Computed values

formula & space group & theory & remark & ΔH_mix relative to Pt₂CuGa (I4/mmm) and Pt₂AgGa (I4/mmm) [meV per atom] \\
\hline
Pt4CuAgGa2 & Cmmm & SG4 & doubtful: it includes the strain energy of another functional's geometry & 10.85 \\